Simulation summary

Zn₂SnGeO₆ [R3] was studied in MACE-MPA-0+D3(BJ) (machine-learned potential), where its Voigt–Reuss–Hill shear modulus equals 86.14 GPa, its Hill-averaged Young's modulus equals 224.9 GPa, its elastic stiffness constant C11 equals 337.7 GPa, its elastic stiffness constant C12 equals 152.2 GPa, its elastic stiffness constant C13 equals 124.3 GPa and its elastic stiffness constant C33 equals 273.4 GPa.

MnCo₇ [P4/mmm] was studied in PET-OMat-S (machine-learned potential), where its Voigt–Reuss–Hill shear modulus equals 81.35 GPa, its Hill-averaged Young's modulus equals 198.6 GPa, its elastic stiffness constant C11 equals 179.9 GPa, its elastic stiffness constant C12 equals 98.42 GPa, its elastic stiffness constant C13 equals 84.58 GPa and its elastic stiffness constant C33 equals 172.6 GPa.

Hg₂Mn₃O₈ [C2/m] was studied in CHGNet 0.3.0 (machine-learned potential), where its Voigt–Reuss–Hill shear modulus equals 22.89 GPa, its Hill-averaged Young's modulus equals 62.49 GPa, its Hill-averaged Poisson ratio equals 0.365, its polycrystalline longitudinal elastic wave velocity vl equals 3.897 km/s, its isotropic aggregate VS equals 1.797 km/s and its Debye temperature from elastic wave velocities equals 259.7 K.

Within GGA-PBEsol, B1 zirconium monocarbide (remark: doubtful) is found to have a Voigt–Reuss–Hill shear modulus of 169.8 GPa, a Hill-averaged Young's modulus of 411.0 GPa, an elastic stiffness constant C11 of 498.2 GPa, a Hill-averaged Poisson ratio of 0.211, a polycrystalline longitudinal elastic wave velocity vl of 8.297 km/s and an isotropic aggregate VS of 5.024 km/s. Measurements on ZrC (Fm-3m) find a shear modulus of 170 GPa (single crystal), a Young's modulus of 400 GPa (ceramic, typical value), a C11 of 472 GPa (single crystal, 298 K, carbon-deficient, ZrC0.89 to ZrC0.94), a Poisson's ratio of 0.2 (single crystal, 298 K) and a longitudinal speed of sound of 8.24 km/s (298 K).